Simulation summary

| Compound | Symmetry | Method | Result |
|---|---|---|---|
| WO$_2$F$_2$ | Cc, monoclinic | r2SCAN+rVV10 | crystal density 5.88 g cm⁻³; energy of cohesion 5.77 eV atom⁻¹ |
| KP | P2$_1$2$_1$2$_1$, orthorhombic | r2SCAN+rVV10 | crystal density 2.14 g cm⁻³; decomposition energy ΔE$_d$ (compound minus competing phases) -10 meV atom⁻¹; energy of cohesion 2.80 eV atom⁻¹ |
| Ta2MoS6 | Cm | r2SCAN meta-GGA | crystal density 6.03 g cm⁻³; decomposition energy ΔE$_d$ (compound minus competing phases) -8 meV atom⁻¹; energy of cohesion 5.50 eV atom⁻¹ |
| Sr$_2$NbO$_3$N | Cmc2$_1$, orthorhombic | r2SCAN meta-GGA | crystal density 5.27 g cm⁻³; decomposition energy ΔE$_d$ (compound minus competing phases) -23 meV atom⁻¹; energy of cohesion 6.03 eV atom⁻¹ |
| Mg(SeCN)2 | C2/m | r2SCAN+rVV10 | crystal density 2.89 g cm⁻³; decomposition energy ΔE$_d$ (compound minus competing phases) 287 meV atom⁻¹; energy of cohesion 4.77 eV atom⁻¹ |
| Lu2PtZn | Fm-3m | r2SCAN meta-GGA | crystal density 12.62 g cm⁻³; decomposition energy ΔE$_d$ (compound minus competing phases) 14 meV atom⁻¹; energy of cohesion 4.84 eV atom⁻¹; DOS(E$_F$) 0.41 per eV per atom |
| CsBaP$_7$ | P2$_1$/m, monoclinic | r2SCAN+rVV10 | crystal density 3.01 g cm⁻³; decomposition energy ΔE$_d$ (compound minus competing phases) 44 meV atom⁻¹; energy of cohesion 3.65 eV atom⁻¹ |
| HgIO$_3$ | P$\bar{1}$, triclinic | r2SCAN+rVV10 | crystal density 7.00 g cm⁻³; decomposition energy ΔE$_d$ (compound minus competing phases) 70 meV atom⁻¹; energy of cohesion 2.48 eV atom⁻¹ |
| CsTlF$_2$ | C2/c, monoclinic | r2SCAN+rVV10 | crystal density 6.58 g cm⁻³; decomposition energy ΔE$_d$ (compound minus competing phases) 5 meV atom⁻¹; energy of cohesion 3.63 eV atom⁻¹ |
| Hg$_2$Zn$_2$TeSe$_3$ | C2, monoclinic | r2SCAN+rVV10 | crystal density 6.95 g cm⁻³; decomposition energy ΔE$_d$ (compound minus competing phases) 47 meV atom⁻¹; energy of cohesion 2.40 eV atom⁻¹ |
| NiZnAs | F$\bar{4}$3m, cubic | r2SCAN meta-GGA | crystal density 7.47 g cm⁻³; decomposition energy ΔE$_d$ (compound minus competing phases) 2 meV atom⁻¹; energy of cohesion 3.25 eV atom⁻¹; DOS(E$_F$) 0.45 per eV per atom |
| In$_2$HSe$_3$I | Cm, monoclinic | r2SCAN+rVV10 | crystal density 4.85 g cm⁻³; decomposition energy ΔE$_d$ (compound minus competing phases) 69 meV atom⁻¹; energy of cohesion 2.91 eV atom⁻¹ |
| Ti$_2$InB$_2$ | P$\bar{6}$m2, hexagonal | r2SCAN meta-GGA | crystal density 5.95 g cm⁻³; decomposition energy ΔE$_d$ (compound minus competing phases) -25 meV atom⁻¹; DOS(E$_F$) 0.27 per eV per atom |
| PtInGa | F$\bar{4}$3m, cubic | r2SCAN+rVV10 | crystal density 10.75 g cm⁻³; energy of cohesion 4.48 eV atom⁻¹; DOS(E$_F$) 0.361 per eV per atom |
| Hf$_2$ZrSe$_6$ | P$\bar{3}$1m, trigonal | r2SCAN meta-GGA | crystal density 6.38 g cm⁻³; decomposition energy ΔE$_d$ (compound minus competing phases) 0 meV atom⁻¹; energy of cohesion 5.29 eV atom⁻¹ |
| LaZn$_3$Al | I$\bar{4}$m2, tetragonal | r2SCAN meta-GGA | crystal density 6.13 g cm⁻³; energy of cohesion 2.82 eV atom⁻¹; DOS(E$_F$) 0.458 per eV per atom |
| Ni$_2$FeSi | P4/mmm, tetragonal | r2SCAN meta-GGA | crystal density 7.73 g cm⁻³; decomposition energy ΔE$_d$ (compound minus competing phases) 84 meV atom⁻¹; energy of cohesion 4.98 eV atom⁻¹; DOS(E$_F$) 0.35 per eV per atom |
| Ba$_3$MgGeN$_4$ | Pnna, orthorhombic | r2SCAN meta-GGA | crystal density 5.63 g cm⁻³; decomposition energy ΔE$_d$ (compound minus competing phases) -31 meV atom⁻¹; energy of cohesion 4.20 eV atom⁻¹ |
| CsKI2 | Fm-3m | r2SCAN+rVV10 | crystal density 4.12 g cm⁻³; decomposition energy ΔE$_d$ (compound minus competing phases) 43 meV atom⁻¹; energy of cohesion 2.86 eV atom⁻¹ |
| Ca$_2$Zn$_2$Br | R$\bar{3}$m, rhombohedral | r2SCAN+rVV10 | crystal density 3.85 g cm⁻³; energy of cohesion 2.73 eV atom⁻¹; DOS(E$_F$) 0.433 per eV per atom |
| Sc$_2$B$_2$N | R$\bar{3}$m, rhombohedral | r2SCAN meta-GGA | crystal density 3.94 g cm⁻³; decomposition energy ΔE$_d$ (compound minus competing phases) 21 meV atom⁻¹; energy of cohesion 6.44 eV atom⁻¹; DOS(E$_F$) 0.20 per eV per atom |
| ThScIn$_2$Sn$_4$ | P4/mmm, tetragonal | r2SCAN+rVV10 | crystal density 8.22 g cm⁻³; decomposition energy ΔE$_d$ (compound minus competing phases) 39 meV atom⁻¹; energy of cohesion 4.12 eV atom⁻¹; DOS(E$_F$) 0.49 per eV per atom |
| Gd$_3$B$_2$N$_4$ | Immm, orthorhombic | r2SCAN meta-GGA | crystal density 8.19 g cm⁻³; decomposition energy ΔE$_d$ (compound minus competing phases) 4 meV atom⁻¹; energy of cohesion 6.40 eV atom⁻¹; DOS(E$_F$) 0.11 per eV per atom |
| Li$_6$Al$_2$Sn | P$\bar{3}$m1, trigonal | r2SCAN meta-GGA | crystal density 2.33 g cm⁻³; decomposition energy ΔE$_d$ (compound minus competing phases) 2 meV atom⁻¹; energy of cohesion 2.52 eV atom⁻¹; DOS(E$_F$) 0.20 per eV per atom |
| NaLaO$_2$ | R$\bar{3}$m, rhombohedral | r2SCAN meta-GGA | crystal density 5.00 g cm⁻³; energy of cohesion 5.51 eV atom⁻¹ |
| KI$_5$O$_{13}$ | P1, triclinic | r2SCAN+rVV10 | crystal density 4.85 g cm⁻³; energy of cohesion 2.85 eV atom⁻¹ |
| WAl$_3$ | C2/m, monoclinic | r2SCAN meta-GGA | crystal density 7.35 g cm⁻³; energy of cohesion 4.89 eV atom⁻¹; DOS(E$_F$) 0.038 per eV per atom |
| Sr$_2$VN$_3$ | C2/c, monoclinic | r2SCAN meta-GGA | crystal density 4.63 g cm⁻³; decomposition energy ΔE$_d$ (compound minus competing phases) -206 meV atom⁻¹; energy of cohesion 5.13 eV atom⁻¹ |
| Sc2BNH | R-3m | DFT (PBE) | crystal density 3.75 g cm⁻³; decomposition energy ΔE$_d$ (compound minus competing phases) 21 meV atom⁻¹; energy of cohesion 5.60 eV atom⁻¹; DOS(E$_F$) 0.32 per eV per atom |
| Sn$_2$SeBr$_2$ | R$\bar{3}$m, rhombohedral | rev-vdW-DF2 | crystal density 5.05 g cm⁻³ |
| K$_3$WO$_3$F$_3$ | R3, rhombohedral | r2SCAN+rVV10 | crystal density 4.05 g cm⁻³; decomposition energy ΔE$_d$ (compound minus competing phases) -43 meV atom⁻¹; energy of cohesion 5.02 eV atom⁻¹ |
| BaAgBi | P6$_3$/mmc, hexagonal | r2SCAN+rVV10 | crystal density 7.69 g cm⁻³; decomposition energy ΔE$_d$ (compound minus competing phases) -53 meV atom⁻¹; energy of cohesion 3.44 eV atom⁻¹; DOS(E$_F$) 0.00 per eV per atom |